Simulation summary

We ran r²SCAN+U shifted to the HSE06 gap on Al$_8$Fe$_3$Mg$_9$Si$_{12}$O$_{48}$ (P1) and found that its refractive index extrapolated to infinite wavelength is 1.71, its electronic contribution to the dielectric constant is 2.94, its index of refraction at 589 nm is 1.73, its Δn (long-wavelength limit) is 0.003, its birefringence Δn at 589 nm is 0.004 and its ν$_d$ is 71.
We ran r²SCAN+rVV10 shifted to the HSE06 gap on CaYAuTe$_3$ (calcium yttrium gold telluride) (Pnma) and found that its refractive index extrapolated to infinite wavelength is 3.09, its electronic contribution to the dielectric constant is 9.58, its index of refraction at 589 nm is 3.70, its Δn (long-wavelength limit) is 0.075, its birefringence Δn at 589 nm is 0.278 and its threshold energy for direct absorption of 1 per micrometer is 1.33 eV.
We ran r²SCAN+rVV10 shifted to the HSE06 gap on BaP3 (C2/m) and found that its refractive index extrapolated to infinite wavelength is 2.99, its electronic contribution to the dielectric constant is 8.94, its index of refraction at 589 nm is 3.59, its Δn (long-wavelength limit) is 0.206, its birefringence Δn at 589 nm is 0.511 and its threshold energy for direct absorption of 1 per micrometer is 1.64 eV.
When Ca$_2$Li$_2$Si$_2$O$_7$ (P6$_1$22) is calculated with r²SCAN shifted to the HSE06 gap, the refractive index extrapolated to infinite wavelength is 1.63, the electronic contribution to the dielectric constant is 2.66, the index of refraction at 589 nm is 1.64, the Δn (long-wavelength limit) is 0.015, the birefringence Δn at 589 nm is 0.016 and the ν$_d$ is 66.
When Sr$_3$MgPdO$_6$ (strontium magnesium palladium oxide) (R$\bar{3}$c) is calculated with r²SCAN shifted to the HSE06 gap, the refractive index extrapolated to infinite wavelength is 2.07, the electronic contribution to the dielectric constant is 4.28, the index of refraction at 589 nm is 2.14, the Δn (long-wavelength limit) is 0.083, the birefringence Δn at 589 nm is 0.099 and the ν$_d$ is 20.
We ran r²SCAN+U shifted to the HSE06 gap on RbCoS$_2$O$_8$ (C2/m) and found that its refractive index extrapolated to infinite wavelength is 1.79, its electronic contribution to the dielectric constant is 3.21, its index of refraction at 589 nm is 1.95, its Δn (long-wavelength limit) is 0.087, its birefringence Δn at 589 nm is 0.150 and its threshold energy for direct absorption of 1 per micrometer is 2.58 eV.
When orthorhombic TcSrO$_3$ is calculated with r²SCAN shifted to the HSE06 gap, the refractive index extrapolated to infinite wavelength is 2.50, the electronic contribution to the dielectric constant is 6.27, the index of refraction at 589 nm is 2.73, the Δn (long-wavelength limit) is 0.010, the birefringence Δn at 589 nm is 0.010 and the threshold energy for direct absorption of 1 per micrometer is 2.89 eV.
We ran r²SCAN shifted to the HSE06 gap on intermetallic VIrSn (F$\bar{4}$3m) and found that its refractive index extrapolated to infinite wavelength is 4.87, its electronic contribution to the dielectric constant is 23.8, its index of refraction at 589 nm is 5.57, its threshold energy for direct absorption of 1 per micrometer is 1.68 eV, its calculated excess of the optical onset over the energy gap is 0.43 eV and its threshold energy for direct absorption of 10 per micrometer is 1.68 eV.